Computed values

Task: estimate the r2SCAN+rVV10 result for the reaction W(CO)6 → W(CO)5* + CO at a full inhibitor layer of (dimethylamino)trimethylsilane (bound by SiMe3(NMe2) + H* → SiC3H9* + C2H7N; 2.7 per nm²), less one molecule per cell, on a-Al2O3 slab with 7.2 surface OH per nm² (cell footprint 1.11 nm²) (remark: one patch of a glass that a learned potential made; the slab has a lower form).
Answer: qB(reacting O, TS) from Bader charge analysis -1.38 e, qB(reacting W, TS) from Bader charge analysis 1.68 e and qB(reacting C, TS) from Bader charge analysis 1.09 e

Q: What does r2SCAN+rVV10 give for the reaction O-H* + HfCp(NMe2)3 → O-Hf(C5H5)(NMe2)2* + HNMe2 (HfCp(NMe2)3 = (cyclopentadienyl)tris(dimethylamido)hafnium) at a full inhibitor layer of (dimethylamino)trimethylsilane (bound by SiMe3(NMe2) + H* → SiC3H9* + C2H7N; 2.8 per nm²), less one molecule per cell, on a-SiO2 slab with 4.1 surface OH per nm² (cell footprint 1.45 nm²) (remark: one patch of a glass that a learned potential made; the slab has a lower form)?
A: The qB(reacting O, TS) from Bader charge analysis is -1.54 e, the qB(reacting H, TS) from Bader charge analysis is 0.56 e, the qB(reacting Hf, TS) from Bader charge analysis is 2.35 e and the qB(reacting N, TS) from Bader charge analysis is -1.24 e.